orthorhombic Ti3W [Amm2] was studied in PET-OMat-S (machine-learned potential), where its volume equals 16.8 Å³ per atom.
Within r²SCANh+SOC, triclinic Lu2IClBr4 [P1] is found to have a calculated smallest direct gap of 4.561 eV.
Within SCAN, tetragonal LaTi2Ge4 [I4/mmm] is found to have a density of states within about 0.2 eV of the Fermi level of 0.414 states/eV per atom.
Within r2SCAN meta-GGA, tetragonal Ti5NbRh2 [P-4m2] is found to have a formation energy of -0.43 eV per atom.
Within WC, stannite CuZn2InS4 is found to have a calculated smallest direct gap of 0.659 eV.
trigonal AsP [P-3m1] was studied in DFT-LDA (remark: doubtful: it relaxed to a cell whose proportions differ from the given one's by over 8%), where its lowest optical phonon at the zone centre (negative if imaginary) equals 50.71 cm⁻¹.
monoclinic BaSiS3 [C2/m] was studied in r2SCAN meta-GGA, where its volume equals 25.4 Å³ per atom.
Within HSE06 hybrid DFT, monoclinic Mg2Zn3HgO6 [C2] (remark: doubtful: the cell and its end members may not have kept one structure) is found to have an energy of mixing from Mg5HgO6 and Zn5HgO6 in the C2/m structure of -3.127 meV/atom.
Within HSE06 hybrid DFT, monoclinic AuCd2InSe4 [Cm] is found to have a mean electron effective mass of 0.08 electron masses.
tetragonal SiC [P4_2/mnm] (-1% axial strain in the [100] direction) was studied in evGW@r²SCAN, where its calculated band gap equals 3.25 eV. As measured, unstrained SiC (phase not stated) has a band gap of 3.26 eV.
Within r2SCAN meta-GGA, rhombohedral KAlSbH [R3m] (remark: without LO-TO splitting) is found to have a highest zone-center phonon frequency of 1606 cm⁻¹.
Sc2Ni3Rh3B4 [Cmmm] was studied in r²SCAN-L, where its volume equals 11.7 Å³ per atom.
Within HISS, InGa2BP4 [R3m] (-0.5% biaxial strain in the (0001) plane) is found to have a volume of 18.9 Å³ per atom.
Within HSE06 hybrid DFT, orthorhombic YAlGe [Cmcm] is found to have a density of states within about 0.2 eV of the Fermi level of 0.194 states/eV per atom.
monoclinic Zn2La2CuAgP4 [Cm] was studied in HSE12 (remark: doubtful), where its mean electron effective mass equals 0.33 electron masses.
Within r²SCAN+SOC, tetragonal Hf2Pb [I4/mcm] is found to have a density of states within about 0.2 eV of the Fermi level of 0.361 states/eV per atom.